Simulation summary

crystal; symmetry; method; remark; energy of formation [eV per atom]; lab value
SrRuCoAs2; I-4m2; DFT-LDA; -; -0.67; -
Cs2SnP2; Ibam; MS-PBEl; -; -0.42; -
calcium iridium germanide (CaIr₂Ge₂); I4/mmm, No. 139; MACE-MPA-0 (machine-learned potential); -; -0.66; -
rubidium tetrachlorozincate; I4/mmm, No. 139; DFT (PBEsol); -; -1.67; -
mercury(II) cyanamide; P2₁/c, No. 14; DFT-LDA; doubtful: it includes the strain energy of another functional's geometry; 0.32; HgCN2 (phase not stated): formation enthalpy = 276 kJ/mol, or 0.715 eV/atom (298 K)
Hg₄C₄PN₇; P1, No. 1; rVV10; -; 0.39; -
Sc₂O₂Te; P3̄m1, No. 164; HSE06 hybrid DFT; doubtful: it includes the strain energy of another functional's geometry; -2.88; -
intermetallic NbPdPt; I4mm, No. 107; r2SCAN meta-GGA; -; -0.61; -
GeGa2O4; Ama2; AM05; doubtful: it includes the strain energy of another functional's geometry; -1.61; -
BiSbTe₃; C2/m, No. 12; r²SCAN+D3(BJ); -; -0.19; -
ZrRh2; P63/mmc; SevenNet-0 (machine-learned potential); -; -0.75; -
MgZn3Ge4As8; P1; r2SCAN meta-GGA; -; -0.25; -
ordered Na₀.₅Li₁.₅Te; P4̄m2, No. 115; DFT (PBEsol); -; -0.97; -
Ti3MoIr2; Cmmm; OFR2; -; -0.78; -
MgCu₂SiTe₃Se; Cm, No. 8; r²SCAN+SOC; -; -0.40; -
Zn2Pb3Te5; I-4m2; DFT (PBEsol); -; -0.16; -
barium strontium arsenide (BaSr₂As₂); P3̄m1, No. 164; HSE06 hybrid DFT; -; -1.27; -
intermetallic Ba₂Y₂Zn₃Ag₅; P1, No. 1; PET-OMat-S (machine-learned potential); -; -0.25; -
manganese platinum germanide (Mn₂PtGe); P4/mmm, No. 123; SevenNet-0 (machine-learned potential); -; -0.20; -
molybdenum silicide (Mo₅Si); Cmmm, No. 65; DFT (PBEsol); -; -0.08; -
Sr₂ZnPAs; P2₁/m, No. 11; r2SCAN meta-GGA; -; -1.08; -
ordered AgIn₀.₅Al₀.₅Se₀.₅S₁.₅; P1, No. 1; r²SCAN+D4; doubtful: it includes the strain energy of another functional's geometry; -0.75; -
rock-salt boron phosphide; -; r2SCAN meta-GGA; -; 0.72; BP (cubic, F-43m): formation enthalpy = -115.5 kJ/mol, or -0.5985 eV/atom (298 K)
Au2Al2SeS3; P1; r2SCAN meta-GGA; -; -0.76; -
defect chalcopyrite zinc indium selenide; -; PET-OMAD-S (machine-learned potential); -; -0.56; -
ordered Ga₀.₅In₀.₅SbTe₃; Imm2, No. 44; r2SCAN meta-GGA; -; -0.10; -
A15 V₃Ir; -; r2SCAN meta-GGA; -; -0.56; -
Lu3MoO6; R-3; DFT (PBEsol); doubtful; -3.04; -
indium gallium nitride (In₅GaN₆); P2/m, No. 10; HSE06 hybrid DFT; doubtful; 0.26; -
scandium palladium phosphide (ScPd₅P); P4/mmm, No. 123; SevenNet-l3i5 (machine-learned potential); -; -0.78; -
intermetallic Mg₃Sc₃Zn₂Al; P6̄2m, No. 189; DFT (PBEsol); -; -0.20; -
intermetallic LaAg₄Al₂; I4/mmm, No. 139; PET-OMat-S (machine-learned potential); -; -0.27; -